First-principles data

Q: What does PBE0-1/3 give for Zn2STe [P3m1] (+3% uniaxial strain along [11-20]) (remark: without LO-TO splitting)?
A: The ω_max(Γ) is 330 cm-1.